Crystal  Symmetry  System  Method  Remark  E_f [eV atom⁻¹]
Rb2SnI6  P2_1/c  -  DFT-PBEsol  -  -1.08
Ga3Al5P5As3  Cm  -  DFT-PBEsol  -  -0.46
Zr6IrCu5  Cmmm  -  DFT-PBEsol  -  -0.27
Rh4NiPdZn6  I4/mmm  -  optB88-vdW  doubtful: it includes the strain energy of another functional's geometry  -0.38
CsRbCd2P2  P-3m1  -  DFT-PBEsol  -  -0.34
Sb2SSeI2  Pm  -  PBEsol+D3(BJ)  doubtful: it includes the strain energy of another functional's geometry  -0.47
KNaLaNbO5  P4/nmm  -  DFT (r2SCAN)  -  -2.93
AgNbSe3  Cmcm  -  hybrid DFT (HSE06)  doubtful: it includes the strain energy of another functional's geometry  -0.66
ZrSHCl  R3m  sheet, 1 layer  r2SCAN+D3(BJ)  -  -1.54
double perovskite CaHe2ZrF6  -  -  DFT-PBEsol  -  -3.07
Pb4SnS3Se2  Cm  -  DFT-PBEsol  -  -0.53
SrCuZnGe2  P4/nmm  -  DFT (r2SCAN)  -  -0.37
Sc2SSe2  Immm  -  PET-OMat-S (machine-learned potential)  -  -1.74
Sr2NiGe  R3m  -  DFT (LDA)  doubtful: it includes the strain energy of another functional's geometry  -0.42
Al3GaO4  C2  -  DFT-PBEsol  -  -2.24
Sr3Pd7Al2  R-3m  -  hybrid DFT (HSE06)  doubtful: it includes the strain energy of another functional's geometry  -0.89
MnS2O6F2  P-3  sheet, 1 layer  r2SCAN+rVV10  -  -1.78
Bi2SbTe4  Imma  -  DFT-PBEsol  -  -0.12
Ga4AlSb5  I-4  -  DFT-PBEsol  -  -0.12
SrO3  Aea2  -  SevenNet-0 (machine-learned potential)  doubtful: it relaxed to a cell whose proportions differ from the given one's by over 8%  -1.42
In2AlGaSe6  P1  -  DFT-PBEsol  -  -0.58
Sc2Ti6As3P  Amm2  -  PET-OMAD-S (machine-learned potential)  -  -1.02
Ag2LiPO4  I-4  -  hybrid DFT (HSE06)  doubtful: it includes the strain energy of another functional's geometry  -1.66
K2CdGeSe4  I-42m  -  MACE-MPA-0 (machine-learned potential)  -  -0.80
Hf5TiZr2O2  I4/mmm  -  hybrid DFT (HSE06)  doubtful: it includes the strain energy of another functional's geometry  -1.08
V6CrOs4Ru  Imm2  -  DFT (r2SCAN)  -  -0.32
ScFeO3  Pnma  -  DFT (r2SCAN)  -  -2.67
Y5TeSe5  C2/m  -  SevenNet-0 (machine-learned potential)  -  -1.76
MgCd3O4  Cmmm  -  SOGGA  -  -1.42
Pt4SeS3  Pm-3m  -  DFT (r2SCAN)  doubtful  -0.04
RuIrCuAl  P4mm  -  vdW-DF-cx  doubtful: it includes the strain energy of another functional's geometry  -0.17
LaIr2SiGe  I212121  -  PET-MAD-S 1.6 (machine-learned potential)  -  -0.99